DFT results

tetragonal SrTiO3 (space group I4/mcm), Mg on Ti's site next to Nb on Ti's site, charge -1, atom: Mg with 6 O at 2.01 to 2.03 Å, part of the defect; r²SCAN; ground-state Bader charge of Mg 1.67 e
bare GaSb(110) surface, reaction Te (adatom) + Sb (top layer) → Te (top layer) + Sb (adatom) (an adatom's exchange into the top layer), surface cell area 1.58 nm²; RPBE//r2SCAN+rVV10 (remark: not checked against measurements); energy of reaction -0.37 eV
monoclinic HfO2 (space group P21/c), Lu on Hf's site next to Lu on Hf's site, charge -1, spin 1/2, about C1 symmetry, nucleus: Lu with 7 O at 2.15 to 2.32 Å, part of the defect, 2.3 Å from the atom with the most spin; r2SCAN on HSE06 geometries (remark: this charge is never the stable one; the isotropic part lacks core polarization); isotropic ¹⁷⁵Lu hyperfine coupling a -19.0 MHz; anisotropic ¹⁷⁵Lu hyperfine constant b (A∥ = a + 2b) 1.50 MHz
reaction Hf(N(CH3)2)2Cp(NH)* → Hf(N(CH3)2)2CpN* + H* on Hf/N-terminated HfN(100); harmonic transition-state theory on r2SCAN+rVV10//rev-vdW-DF2 (remark: the same calculation in rev-vdW-DF2 missed its lab check on barriers); log10 of the rate constant of the forward reaction in s⁻¹ at 200 °C -9.3; log10 of the rate constant of the forward reaction in s⁻¹ at 300 °C -5.3; log10 of the rate constant of the forward reaction in s⁻¹ at 400 °C -2.5; log10 of the reverse rate constant in s⁻¹ at 300 °C, per site at unit coverages -4.6
antipolar Pbca phase of HfO2 with La and V substituted on 9.38% and 9.38% of the cation sites, respectively, zero stress, one Hf26La3V3O64 special quasirandom structure (SQS); HSE06 on r2SCAN+rVV10 geometries (remark: not checked against measurements); theoretical band gap E_g (counting any defect levels) 2.58 eV
BAs (F-43m) with C on 1.56% of the B sites (5.7×10²⁰ cm⁻³), periodic array of neutral dopants, at the undoped r2SCAN lattice, no spin-orbit coupling; HSE06 on r2SCAN geometries (remark: not checked against measurements); ε_F − ε_c for the undoped host with a jellium background at matched electron concentration 0.206 eV
4H-silicon carbide (space group P63mc, #186), Mg–P complex (MgSi–PC), polytype 4H, +1 charge state, near-C_3v site symmetry; RPBE at r2SCAN's lattice (remark: the ground state's spin is unsure); mean bond length d_Mg–C from the defect Mg to its 3 nearest C atoms (96-atom host supercell, 1×1×1 k-mesh) 2.068 angstrom
substitutional S replacing one Si atom at a depth of 0.3 Å beneath the Si-terminated C49-TiSi2(021) surface, setting a < c < b, S not retained on the lattice site; r2SCAN+rVV10 on rescaled rev-vdW-DF2 geometries (remark: the same calculation in rev-vdW-DF2 missed its lab check on pure metals; the real surface would probably be partly covered by its own adatoms); S-for-Si substitutional energy with μ(S) = E(H2S, gas) − E(H2, gas) and μ(Si) = E(solid Si) per atom -1.66 eV; segregation energy relative to the equivalent site 5.1 Å below the surface (negative if this site is favored) -2.19 eV
(101) surface of α-cristobalite SiO2 with 4.9 Q³ silanols/nm², band of the Si-O stretch of OH bonded to Si (one mode per cell) at the reacting site after the step O-H* + Ru(EtCp)(dmpd) → O-Ru(EtCp)* + Hdmpd (dmpd = 2,4-dimethylpentadienyl), 1.6 nm² supercell; GGA-PBEsol (remark: not checked against measurements; the product may have lower forms; rough, from few k-points); IR band intensity per simulation cell (sum over both field directions parallel to the surface) 240 km/mol
wurtzite AlN (space group P63mc), Li on Al's site next to Li on Al's site, in its lowest form at each charge; DD-r2SCAN (remark: the pair may not be bound; not checked against measurements); lowest principal value of the force dipole tensor at defect charge q = -3, Fermi level at the top of the valence band (positive when it dilates the crystal) -11.0 eV; elastic dipole tensor, middle principal component, q = -3, E_F at VBM, positive if the defect expands the lattice 24.6 eV; largest principal value of the elastic dipole tensor in charge state -3 with the Fermi level at the VBM (positive for lattice expansion) 25.0 eV
CaF2 (space group Fm-3m), Na on Ca's site, net spin 1 μB at charge 0 and 0 μB at charge -1; HISS (remark: such barriers missed their lab check, and real ones can be far lower); electron capture barrier E_b (classical, CCD, initial charge state q = 0) 1.76 eV
Ge(100)-(2×1), with one OH and one H on each dimer, and every OH on the same side of the row, after replacing 3.1 OH per nm² by Cl, 1.28 nm² cell; r2SCAN+rVV10; initial-state mean Bader charge of the surface germanium atoms that go on to bond 1 added Cl 0.48 e; mean Bader charge of surface Ge bonded to 1 added Cl, after modification 0.48 e; average initial length of the Ge–Ge back bonds left unbroken by the modification, for surface Ge atoms that bond to 1 added Cl 2.468 angstrom; mean d(Ge–Ge) of intact back bonds, post-modification, surface Ge with 1 added Cl 2.468 angstrom
bare Si0.5Ge0.5(100), with buckled dimers (p(2×2)), etch step (*Ge)(*GeCl)(*Si)SiCl → (*Ge)(*Si)SiCl2 + *Ge (Cl moving from its neighbour; once the site has reacted with 1 Cl2), 1.22 nm² cell; transition-state theory on HSE06-D3(BJ)//r2SCAN+rVV10 (remark: r2SCAN+rVV10 missed its lab check on barriers; one random arrangement of the alloy); decadic logarithm of the rate coefficient in s⁻¹ for passage over the barrier at 25 °C -9.1; decadic logarithm of the rate coefficient in s⁻¹ for passage over the barrier at 250 °C 0.4; decadic logarithm of the rate coefficient in s⁻¹ for passage over the barrier at 600 °C 5.4
melt-quenched amorphous InGaZnO4 (quench rate 3 K/ps), O atom (neighbours Zn at 1.97 Å (which has 3 O), In at 2.16 Å (6 O), In at 2.22 Å (6 O), In at 2.34 Å (4 O); 2.93 Å from the defect) at an O vacancy with one H 4.1 Å away (charge 0; as H on metal; the missing O was bonded to 1 In, 1 Ga and 1 Zn; the metals nearest to the vacant site are In at 2.2 Å, Zn at 2.3 Å, In at 2.5 Å, Zn at 2.5 Å and Zn at 3.2 Å); r²SCAN (remark: not checked against measurements; a learned potential made the glass; the structure isn't a minimum in HSE06; it may ionize in a larger cell; this form is never the stable one in HSE06); contact hyperfine parameter for O-17 -79.0 MHz; smallest-magnitude ¹⁷O A-tensor principal component -73.0 MHz; intermediate-magnitude ¹⁷O A-tensor principal component -73.0 MHz; largest-magnitude ¹⁷O A-tensor principal component -91.0 MHz
the aqueous oxidation of the Ge-Si bond of GeH(OH)2-SiH3 (a cluster model of SiGe) by H2O2 with F⁻, 3 further explicit waters, etchant at 1 mol/L, its parts already together, multistep oxidation; PBE0-D3(BJ)/SMD//B3LYP-D4 (remark: this method missed its lab check; the change with temperature is unreliable; ωB97M-V's barriers for Ge and SiGe are far above those from measured etch rates); log₁₀(k_TST/s⁻¹) per bond (80 °C, [preassociated etchant] = 1 M) 2.3
aqueous oxalic acid attack breaking the Ga-N bond of Ga(OH)2(H2O)-NHGa(OH)2(H2O) (GaN cluster model), 3 additional explicit water molecules, 1 M etchant, pathway in which the metal first binds the incoming group; ωB97M-V/SMD//B3LYP-D4 (remark: this method missed its lab check; rough, as its top isn't a saddle; the metal has fewer neighbors than in many solids, so may react far more easily than its film; the metal may hold too few waters; ωB97M-V's barriers on metals are below measured ones; forms with a further bridge, which can be much lower, were left out); ΔG‡ component at 25 °C from the electronic energy in vacuum 12.0 kJ mol⁻¹; continuum solvation contribution to the Gibbs energy of activation at 25 °C 79.6 kJ mol⁻¹; ZPE correction to the activation free energy at 25 °C -10.6 kJ mol⁻¹; ΔH_therm contribution to ΔG‡(25 °C) 2.0 kJ mol⁻¹; entropic contribution (−TΔS‡) to the Gibbs free energy of activation at 25 °C -5.9 kJ mol⁻¹
bare MgO(100), one impact of a neutral 35 eV Ar atom, incident along the normal, aimed at a point 0.1 Å from the highest atom, which is O, on a line that passes 0.09 Å from O at the top and 0.10 Å from Mg 2.1 Å below the top, slab at 0 K; r2SCAN molecular dynamics (remark: one trajectory, not a mean); max. Ar depth relative to the highest host atom (positive below, negative above) -0.38 angstrom; r_min(projectile–Mg) over the trajectory 2.14 angstrom; r_min(projectile–O) over the trajectory 1.51 angstrom
amorphous In2O3, O atom (bonded to 4 In; 3.59 Å from the defect) at interstitial H (charge +1; as a hydroxyl; nearest metals In at 2.4 Å, In at 2.4 Å, In at 2.5 Å, In at 2.7 Å and In at 3.5 Å); LAK on r2SCAN geometries (remark: such values missed their lab check; a learned potential made the glass; the structure isn't a minimum in HSE06); nuclear quadrupole coupling constant C_Q of ¹⁷O -1.73 MHz
NiSi2 (space group Fm-3m), Pd migration by the vacancy mechanism, on Si's site, paired with a vacancy of Si; RPBE on r2SCAN geometries (remark: not checked against measurements; a lower, disordered structure isn't counted; may not be converged with the cell's size); solute–vacancy binding enthalpy at 0 K (positive when the pair is bound) -0.29 eV
the aqueous cleavage of the Hf-N bond of Hf(OH)3-NHHf(OH)3 (a cluster model of the oxidised surface of a nitride of Hf) by OH⁻, 3 further explicit waters, etchant at 1 mol/L, hydrolysis; ωB97M-V/SMD//B3LYP-D4 (remark: this method missed its lab check; includes the metal's uptake of water; the metal may hold too few waters; forms with a further bridge, which can be much lower, were left out); reactant-complex free energy at 25 °C, referenced to the free reactants -211.4 kJ mol⁻¹; Gibbs free energy of activation for Hf–N bond cleavage at 25 °C relative to the separated reactants -151.4 kJ mol⁻¹; ΔG(separated reactants → product complex) at 25 °C -234.8 kJ mol⁻¹
pristine cobalt (0001) substrate, surface Co atom (bonded to 9 Co, and to S of the adsorbate; 0.1 Å above the adsorbate-free surface's top heavy atom) beside intact adsorbed thiophene, adsorption density 1.19 nm⁻²; r2SCAN ΔSCF on r2SCAN+rVV10 geometries (remark: its lab check passed, but had no case like this; at best metastable, as a reacted form is lower; about the mean of a spin-split line); ΔE_B(Co 2p3/2) relative to the substrate line -0.12 eV; Co 2p3/2 CLS in the initial-state approximation, relative to the substrate peak -0.24 eV; core-hole screening contribution to the Co 2p3/2 BE shift relative to the substrate signal 0.12 eV
amorphous As2Se3, reaction Se-Se + H2 → Se-H + H-Se of one molecule with one Se-Se bond, at one 2.36 Å bond picked as typical, with the attacked Se bonded to 1 Se and 1 As, and the leaving Se to 1 Se and 1 As at an angle of 97° to the bond, at the transition state; r2SCAN+rVV10 (remark: a learned potential made the glass; other bonds change too); imaginary frequency ω_i of the unstable mode in an otherwise rigid glass 225 cm-1; Se(attacked)–Se(leaving) distance 4.08 angstrom; d(Se–H) between the attacked atom and the attacking atom from the molecule 1.96 angstrom; interatomic distance between the reacting molecule's attacking H and the migrating H 0.83 angstrom; distance of the transferred hydrogen atom from the leaving selenium atom 2.04 angstrom
beta-Ga2O3 (space group C2/m), Ca on Ga's site next to a vacancy of O, on the O site with 3 Ga neighbours at a mean 1.91 Å and the Ga site with 6 O neighbours at a mean 2.00 Å, net spin 1 μB at charge +2 and 0 μB at charge +1, in a metastable form at charge +2; HSE (remark: from an extrapolated curve; such barriers missed their lab check, and real ones can be far lower); Marcus activation energy for electron capture by the defect in charge state +2 1.81 eV
near-surface H out-diffusion in Ru(10-11), 7 H* per cell, areal density 10.6 nm⁻², weakest-binding H emerging from its minimum-energy site ≤ 2.15 Å deep to its minimum-energy surface site, other H* staying adsorbed; RPBE on rescaled rev-vdW-DF2 geometries (remark: not checked against measurements; the saddle leads to a state with another adatom moved); overall classical barrier height (ZPE excluded) 0.24 eV
hexagonal ZrB2 (zirconium diboride) (space group P6/mmm, #191), Mg diffusing by the vacancy mechanism, Zr-site substitutional–vacancy pair, vacancy also on the Zr site; RPBE on r2SCAN geometries (remark: the same calculation in r2SCAN missed its lab check; may not be converged with the cell's size); extrinsic diffusion activation energy (fixed vacancy concentration) 5.37 eV
clean RuAl(110) surface, etch step CH3F(g) → CH (on 2 Al and 2 Ru) + F (on 1 Al) + 2 H (each on 1 Al and 2 Ru) (CH3F breaking its C-F bond), surface unit cell of 1.00 nm²; RPBE//r2SCAN+rVV10 (remark: not checked against measurements; its electronic state is in doubt; other bonds change too; r2SCAN+rVV10's magnetism here may be an artefact; the saddle may be that of another motion); E(TS) − E(adsorbed state) 0.64 eV; E_TS − E_separated reactants 0.77 eV; reverse barrier 2.42 eV; overall energy barrier (largest energy rise from any state to any later state) 0.77 eV
amorphous ternary oxide containing indium and zinc in a mole ratio of 5 to 1, O atom (of a hydroxyl; neighbours In at 2.22 Å (which has 5 O), In at 2.26 Å (5 O), In at 2.27 Å (6 O); H at 1.002 Å; 1.0 Å from the defect) at interstitial H (charge +1; as a hydroxyl; nearest metals In at 2.5 Å, In at 2.6 Å, In at 2.7 Å, In at 2.8 Å and Zn at 2.9 Å); LAK with a full core hole on r2SCAN geometries (remark: such values missed their lab check; a learned potential made the glass); change in oxygen K-edge X-ray absorption onset energy from that of the same atom without the defect 1.66 eV; O K-edge absorption centroid shift relative to the same atom without the defect 1.37 eV
amorphous In-Ga oxide (In:Ga = 2:1), O atom (bonded to 4 In at 2.05 to 2.32 Å), defect-free, quenched sample 6; r2SCAN with semicore states (remark: such values missed their lab check; a learned potential made the glass); nuclear quadrupole coupling constant C_Q of ¹⁷O 1.95 MHz
cubic Si (silicon) (space group Fd-3m, #227), interstitial Cu at the Frank partial of vacancy type, Burgers vector 1/3⟨111⟩, line along ⟨110⟩, fault plane (111), core structure: 5/7 ring, with every atom fourfold, one defect per 15.4 Å of line; HSE06 on r2SCAN geometries (remark: not checked against measurements); most stable charge state at the dislocation core with the Fermi level at mid-gap 1 e; ground-state charge of the defect in bulk material away from the dislocation, E_F at the middle of the band gap 1 e; Fermi level above the bulk VBM at which the defect at the core changes between charge states +1 and 0 0.64 eV; Fermi level above the bulk VBM at which the defect at the core changes between charge states 0 and -1 0.84 eV; ε(+1/0) − E_VBM in the bulk 1.05 eV
chlorinated α-Al2O3(0001) slab with a terminal Cl density of 5.1 nm⁻² and a bridging OH density of 5.1 nm⁻², O atom (in C9H21O3Ti; bonded to C and Ti, and to Al of the surface; one of 2 alike) of the adsorbed product of the step O-H* + Ti(OiPr)4 → O-Ti(OiPr)3* + iPrOH, adsorption density 0.73 nm⁻²; HSE06 ΔSCF on r2SCAN+rVV10 geometries (remark: not checked against measurements; the product may have lower forms); core-electron binding-energy shift of O 1s relative to O bonded to C and Ti in Ti(OiPr)4 vapour 2.46 eV
symmetrically dimerized bare diamond(100)(2×1) surface, C atom (in C2H3O2; bonded to 3 H and C) of reacted acetic acid (split into C2H3O2 (on C) and H (on C)), adsorption density 0.99 nm⁻²; r2SCAN ΔSCF on r2SCAN+rVV10 geometries (remark: not checked against measurements; other products may be lower); C 1s binding energy minus that of C bonded to 3 H and C in gaseous AcOH -1.22 eV; initial-state C 1s binding energy shift with respect to C bound to 3 H and another C in gaseous AcOH 0.30 eV; ΔBE_final-state(C 1s) vs. C bonded to 3 H and C in AcOH(g) -1.52 eV
monoclinic zirconium dioxide (space group P21/c, #14), Cl–Sc complex (ClO–ScZr), charge +1, spin 1/2, on the O site with 3 Zr at a mean 2.09 Å, about C1 symmetry, nucleus: O with 2 Zr at 2.18 to 2.26 Å, 1 Sc at 2.30 Å and 1 Cl at 2.40 Å, with the most spin; r2SCAN on HSE06 geometries (remark: this charge is never the stable one; in a test radical the isotropic part was over 25% off the all-electron value); isotropic part of the ¹⁷O hyperfine tensor -92.8 MHz; anisotropic ¹⁷O hyperfine coupling constant b (A∥ = a + 2b) -114 MHz